Calculated properties

Migration of the F interstitial in Ta (space group Im-3m) (at 1 bar F2, assuming a dilute solution and no compound formation) was studied in r2SCAN + harmonic transition-state theory (remark: not checked against measurements; beyond the dilute limit, so only a formal value), where its log10 permeability in atoms/(m·s) at 100 °C equals 36.0, its log10 permeability in atoms/(m·s) at 400 °C equals 28.0 and its log10 permeability in atoms/(m·s) at 800 °C equals 24.3. gaseous Mo(allyl)2 (name: bis(allyl)molybdenum) was studied in ωB97M-V without VV10//ωB97X-D3(BJ) (remark: not checked against measurements; a ground state's spin is unsure), where its static electronic polarizability (α_xx + α_yy + α_zz)/3 equals 18.0 Å^3. InP (space group F-43m) (in compression along [111], other stresses relaxed) was studied in RPBE, where its σ_true (compression positive) at compressive strain ε = 0.8% equals 0.78 GPa, its σ_true (compression positive) at compressive strain ε = 2% equals 1.96 GPa, its σ_true (compression positive) at compressive strain ε = 4% equals 3.90 GPa, its σ_true (compression positive) at compressive strain ε = 6% equals 5.82 GPa, its σ_true (compression positive) at compressive strain ε = 8% equals 7.68 GPa and its σ_true (compression positive) at compressive strain ε = 10% equals 9.46 GPa. solid Ti(C11H13N3)(NMe2)2 (C11H13N3 has SMILES CN(Cc1ccc[n-]1)Cc1ccc[n-]1) (molecular crystal, space group P212121, 4 formula units per primitive cell) was studied in rev-vdW-DF2 (remark: this method missed its lab check on differences between like compounds; this functional's sublimation energies depend on the pseudopotentials), where its magnitude of the static lattice energy (vibrations neglected) equals 121.4 kJ/mol, its sublimation enthalpy at 298 K, estimated as the static lattice energy magnitude minus 2RT equals 116.5 kJ/mol, its E(unrelaxed isolated molecule) − E(crystal per molecule) equals 125.5 kJ/mol and its negative of the monomer deformation energy in the crystal (−E_def) equals -4.1 kJ/mol. Within transition-state theory on rev-vdW-DF2//r2SCAN+rVV10, the reaction SiH3* → SiH* + H2(g) (elimination from an adsorbed fragment; the group's H leaves with one of its own H atoms) at the two atoms of one dimer (Ge-SiH3 and Ge-H) on hydrogen-passivated (2×1) reconstruction of the silicon (001) surface, outside the reaction site (periodic surface cell, 2.36 nm²) (remark: not checked against measurements) is found to have a log10 of k in 1/s for the activated step at a temperature of 400 °C of -1.4, a log10 of k in 1/s for the activated step at a temperature of 600 °C of 2.0, a log10 of k in 1/s for the activated step at a temperature of 800 °C of 4.1 and a log10 of k in 1/s for the activated step at a temperature of 1000 °C of 5.6. the aqueous species RuO4⁻ (tetrahedral, doublet) was studied in B3LYP-D4/C-PCM with 12 explicit outer waters, where its ⟨r(Ru–O_oxo)⟩ equals 1.723 Å, its mean count of donated hydrogen bonds to outer-sphere water equals 0.0 and its mean number of HOH···solute hydrogen bonds from the outer waters equals 5.3. CuS2 (space group Pnnm) was studied in RPBE + Boltzmann transport (remark: the same calculation in r2SCAN missed its lab check), where its ρ_ph along the a axis at 673 K equals 52.9 uOhm cm, its b-axis phonon-limited resistivity at 673 K equals 82.2 uOhm cm, its electrical resistivity due to phonon scattering at 673 K, current along c equals 73.9 uOhm cm and its average electrical resistivity over crystal directions at 673 K, phonon scattering only equals 67.2 uOhm cm. The band of the antisymmetric deformation of CH3 bonded to C (mixed with the scissor of CH2 bonded to C and N; antisymmetric deformation of CH3 bonded to N; 7 modes per cell) at the reacting site after the step O-H* + Hf(NEtMe)4 → O-Hf(NEtMe)3* + HNEtMe on fully passivated Si(100)-2×1 with one OH on each dimer atom along one side of the row and one H on each along the other (supercell cross-section 1.2 nm²) was studied in r2SCAN+rVV10 (remark: the product may have lower forms), where its relative contribution of the named vibration to the band equals 61 %. SiClCH2CHCH2(ads) → SiCH2CHCH2(ads) + Cl(ads) on Si-terminated NiSi2(111) was studied in r2SCAN+rVV10//rev-vdW-DF2 (remark: not checked against measurements), where its reaction energy relative to isolated adsorbed species, without coadsorbate interactions equals -0.07 eV. Within LAK, Ni2In3 (space group P-3m1) (r2SCAN-optimized geometry) is found to have an average Fermi velocity of 8.06 ×10⁵ m/s. An H atom (of a hydroxyl; nearest O at 0.972 and 2.36 Å; its O has In at 2.17 Å (which has 6 O), In at 2.21 Å (6 O), In at 2.63 Å (5 O)) at an O vacancy holding two H (charge +2; as one H on metal and a hydroxyl; the missing O was bonded to 2 In, 1 Ga and 1 Zn; nearest metals Zn at 2.0 Å, Ga at 2.1 Å, In at 2.5 Å, In at 2.9 Å and Ga at 3.2 Å) in non-crystalline In–Ga–Zn oxide with [In]:[Ga]:[Zn] = 1:2:1 was studied in r2SCAN meta-GGA (remark: such values missed their lab check, which had only other elements; a learned potential made the glass), where its C_Q(²H) equals 0.282 MHz and its asymmetry η_Q of the quadrupole coupling tensor equals 0.02. AlN in the wurtzite structure (+1% biaxial strain in the (0001) plane of the film) was studied in DFT-LDA (remark: the same calculation in r2SCAN+rVV10 missed its lab check), where its ε_∞ perpendicular to c equals 4.47 and its electronic contribution-only relative permittivity ε_∞,33, 3 ∥ c equals 4.68. Within ωB97M-V//ωB97X-D3(BJ), the gas-phase dissociation GeH2Me⁻ → GeH2⁻ + CH3 (remark: not checked against measurements) is found to have a fragmentation energy at 0 K of 2.49 eV. TaCl5 adsorbed on a full inhibitor layer of aniline (bound by aniline → C6H6N* + ½ H2; 2.0 per nm²), less one molecule per cell, on bare W(110) slab (cell footprint 1.48 nm², gas pressure set to 10 Pa) was studied in transition-state theory on r2SCAN+rVV10 (remark: not checked against measurements; with estimated vibrations), where its log10(θ) at adsorption-desorption equilibrium for the intact molecule, 400 °C, reactions ignored equals 0.0. Within DFT-LDA, polar orthorhombic (Pca21) Hf0.5Zr0.5O2 with B on 6.25% of the cation sites and compensating vacancies on 1.56% of the O sites (fully relaxed, single Hf15Zr15B2O63 SQS) (remark: not checked against measurements) is found to have a unit-cell edge length a of 5.185 Å, a b of 5.013 Å and a c-axis lattice parameter of 5.009 Å. the reaction Si3H8* + Cl* → SiH3SiH2SiH2* + HCl* on Si-terminated ZrSi2(021) (axes c < a < b) was studied in rev-vdW-DF2 (remark: this method missed its lab check; a pose with a barely broken bond is lower; a lower minimum lies just before the saddle; probably too high; only an estimate, as no saddle converged; further bonds break past the saddle), where its activation barrier from reactants adsorbed at infinite separation equals 0.80 eV. Within LAK on r2SCAN geometries, a Zn atom (bonded to 3 O and 1 H; to 4 O without the defect; 1.66 Å from the defect) at interstitial H (charge -1; as H on metal; nearest metals Zn at 1.6 Å, Zn at 1.7 Å, Zn at 2.7 Å, Zn at 2.7 Å and Zn at 2.8 Å) in amorphous In-Zn-O with In:Zn = 1:5 (remark: such values missed their lab check; a learned potential made the glass; usually not the lowest form at this charge) is found to have a ⁶⁷Zn NQCC (C_Q) of 20.7 MHz. A nearest-neighbor H_i–C_N pair in Si2N2O (space group Cmc2_1) (charge -1, spin 1/2, about C1 symmetry, nucleus: Si with 1 O at 1.64 Å, 2 N at 1.73 to 1.74 Å and 1 C at 1.78 Å, 2.44 Å from the atom with the most spin) was studied in HSE06 hybrid DFT (remark: this charge is never the stable one; the isotropic part lacks core polarization), where its ²⁹Si principal hyperfine coupling constant (smallest in magnitude) equals 1.05 MHz, its median-magnitude eigenvalue of A(²⁹Si) equals 1.99 MHz and its silicon-29 hyperfine interaction along the principal axis of strongest coupling equals -10.2 MHz. one calcium atom on an unsupported, defect-free monolayer of 1T-TiS2 (saddle-point geometry for through-sheet diffusion) was studied in r2SCAN+rVV10, where its deformation energy, E_def, of the 2D sheet equals 4.84 eV. the gas-phase dissociation Ru(allyl)I(CO)2⁻ → Ru(allyl)I(CO)⁻ + CO was studied in ωB97M-V//ωB97X-D3(BJ) (remark: not checked against measurements), where its fragmentation energy at 0 K equals 1.32 eV. Within r2SCAN meta-GGA, Al vacancy in Al2Lu (space group Fd-3m) (remark: this method missed its lab check on diffusion in compounds) is found to have an effective energy of formation of the defect at 300 °C, stoichiometric crystal of 1.70 eV. gaseous CoS (name: cobalt monosulfide) was studied in ωB97M-V//ωB97X-D3(BJ), where its multiplicity of the electronic ground state equals 4. interstitial H near the interfaces of HfO2 on an interfacial SiO2 layer on Si(110) (2.7 Å into the amorphous SiO2 from interface 4, the lower (110) face of Si against SiO2, bonded to 1 O at charge +1, bonded to 1 H at charge -1) was studied in HSE06 hybrid DFT (remark: one site in one model; a metastable level; the defect moves or rebonds away from this site; this method missed its lab check), where its (0/-1) charge transition level above the Si VBM equals 0.83 eV, its (0/-1) charge transition level below the CBM of Si equals 0.29 eV, its E_t − E_v (0/-1), a-HfO2 equals 3.42 eV, its depth of the (0/-1) defect level below the conduction band edge of amorphous HfO2 equals 2.14 eV, its E_t − E_v (0/-1), a-SiO2 equals 4.25 eV and its depth of the (0/-1) defect level below the conduction band edge of amorphous SiO2 equals 3.22 eV. cubic SiC (3C, F-43m) doped with 4.5×10²⁰ cm⁻³ Bi (0.926% of the C sites) (periodic dopants in charge state q = 0, undoped lattice parameters from r2SCAN, w/o SOC) was studied in r2SCAN meta-GGA (remark: not checked against measurements), where its energy of the lowest split conduction-band-edge level in the doped crystal relative to the undoped edge equals -0.228 eV, its spectral weight carried by the lowest level arising from the conduction-band-edge splitting equals 32 %, its energy of the second-lowest split conduction-band-edge level in the doped crystal relative to the undoped edge equals 0.030 eV and its fraction of conduction-band-edge spectral weight in the second lowest of the split levels equals 66 %.